## SrRu$_{2}$Ga$_{5}$ (Immm)
DFT (r2SCAN) results
lattice constant a: 3.980 Å
lattice constant b: 7.113 Å
lattice constant c: 10.51 Å
density: 7.126 g/cm³
mean distance to the nearest neighbour: 2.564 Å
shortest distance from Sr to its first shell of neighbours: 3.343 Å